First-principles data

| formula | case | functional | remark | binding energy of the Al 2p3/2 photoemission line (zero at the Fermi level, calibrated using one measured line) [eV] | ΔE_B(Al 2p3/2) relative to the substrate line [eV] |
|---|---|---|---|---|---|
| bare Al(111) | surface Al atom (bonded to 9 Al, and to 2 O of the adsorbate; 0.1 Å above the adsorbate-free surface's top heavy atom) beside the adsorbed product of the step O2 → O* + O* (O2 dissociates at its O-O bond), coverage 0.91 per nm² | RPBE ΔSCF on r2SCAN+rVV10 geometries | its lab check passed, but had no case like this; the product may have lower forms | 73.56 | 0.92 |